{"compound": "α-cristobalite SiO2(101) with 4.9 single silanols per nm²", "system": "band of the Si-O stretch of OH bonded to Mg and Si (one mode per cell) at the reacting site after the step Mg-O-H* + Hf(NMe2)4 → Mg-O-Hf(NMe2)3* + HNMe2 (earlier: MgCp2 binds at O-H and loses Cp as CpH, then H2O replaces the grafted group's Cp with OH, releasing CpH), 1.6 nm² cell", "method": "r²SCAN+rVV10", "remark": "such values missed their lab check in r2SCAN+rVV10; the product may have lower forms", "harmonic vibrational wavenumber ν̃ [cm-1]": 852, "ω_harm (D in place of H) [cm-1]": 857}
{"compound": "amorphous InGaZnO4 with 6.9 OH per nm²", "system": "band of the O-H stretch of hydrogen-bonded OH bonded to Ga and In (the higher in wavenumber of 2 such; one mode per cell) at the reacting site before the step O-H* + O-SiH2(NEt2)* → (O)2SiH2* + HNEt2 (earlier: SiH2(NEt2)2 binds at O-H and loses NEt2 as HNEt2), 1.2 nm² cell", "method": "r²SCAN+rVV10", "remark": "such values missed their lab check in r2SCAN+rVV10; one small patch, and a learned potential made the glass", "harmonic vibrational wavenumber ν̃ [cm-1]": 3412, "ω_harm (D in place of H) [cm-1]": 2489}
{"compound": "β-Si₃N₄(0001) with surface densities of 6.0 nm⁻² for NH₂ and 6.0 nm⁻² for NH", "system": "band of the rock of NH2 bonded to Hf (one mode per cell) at the reacting site after the step N-HfCl2(NH2)* + NH3 → N-HfCl(NH2)2* + HCl (earlier: HfCl4 binds at N-H and loses Cl as HCl, then NH3 replaces the grafted group's Cl with NH2, releasing HCl), supercell cross-section 1.5 nm²", "method": "DFT (PBEsol)", "remark": "such values missed their lab check in r2SCAN+rVV10; the product may have lower forms; less sure, as it couples to atoms that were held", "harmonic vibrational wavenumber ν̃ [cm-1]": 632}
{"compound": "wurtzite GaN", "space_group": "P63mc", "system": "Ge on Ga's site next to P on N's site, charge +1, Cs symmetry, local vibrational mode: the 3rd highest of 3, in a phonon gap", "method": "PBEsol at r²SCAN's lattice", "remark": "its lab check passed, but had no case like this", "ω_harm [cm-1]": 453}
{"compound": "(2×1) Si(001) with H termination everywhere else", "system": "band of the rock of GeH3 bonded to Si (mixed with the rock of GeH3 bonded to Ge; motion of the slab's own bonds; 2 modes per cell) at the reacting site after the step Ge2H6(g) → GeH3* + GeH3* (at the two atoms of one dimer (bare Si and bare Ge)), supercell cross-section 2.4 nm²", "method": "rev-vdW-DF2", "remark": "the product may have lower forms", "mean harmonic wavenumber weighted by IR intensity [cm-1]": 455}
{"compound": "hydroxylated (1̄11)-oriented monoclinic HfO₂ surface with 2.3 × 10¹⁴ terminal and 2.3 × 10¹⁴ bridging OH per cm²", "system": "band of the bend of CH bonded to two C and Hf (the 2nd highest in wavenumber of 6 such; 2 modes per cell) at the reacting site after the step O-H* + HfCp2Cl2 → O-Hf(C5H5)2Cl* + HCl, supercell cross-section 1.3 nm²", "method": "DFT (PBEsol)", "remark": "such values missed their lab check in r2SCAN+rVV10; the product may have lower forms", "mean harmonic wavenumber weighted by IR intensity [cm-1]": 1238}
{"compound": "OH-terminated α-Al₂O₃(0001) with 15.3 bridging OH nm⁻²", "system": "band of the O-H stretch of hydrogen-bonded OH bonded to two Al (the 3rd highest in wavenumber of 4 such; one mode per cell) at the reacting site after the step O-H* + (O)2HfCl2* → (O)3HfCl* + HCl (earlier: HfCl4 binds at O-H and loses Cl as HCl, then the grafted group loses Cl as HCl to another O-H), supercell cross-section 1.4 nm²", "method": "r²SCAN+rVV10", "remark": "such values missed their lab check in r2SCAN+rVV10; the product may have lower forms", "harmonic vibrational wavenumber ν̃ [cm-1]": 3723, "ω_harm (D in place of H) [cm-1]": 2711}
{"compound": "bare Ru(0001)", "system": "band of the symmetric C-H stretch of CH3 bonded to O (one mode per cell) at the reacting site before the step OMe* → H2C=O* + H* (earlier: OMe is adsorbed alone), 1.0 nm² cell", "method": "DFT (PBEsol)", "remark": "such values missed their lab check in r2SCAN+rVV10", "harmonic vibrational wavenumber ν̃ [cm-1]": 2931}
{"compound": "diamond-cubic Ge", "space_group": "Fd-3m", "system": "P on Ge's site next to interstitial O, at the measured lattice, charge +1, Cs symmetry, local vibrational mode: the 4th highest of 4, an asymmetric Ge-P-Ge stretch", "method": "r2SCAN meta-GGA", "ω_harm [cm-1]": 373}
{"compound": "clean Mo(110)", "system": "band of the wag of NH2 bonded to Mo and N (one mode per cell) at the reacting site after the step N2H4 → NHNH2* + H* (N2H4 dissociates at a bond to H), supercell cross-section 1.1 nm²", "method": "DFT (PBEsol)", "remark": "such values missed their lab check in r2SCAN+rVV10; the product may have lower forms", "harmonic vibrational wavenumber ν̃ [cm-1]": 1033}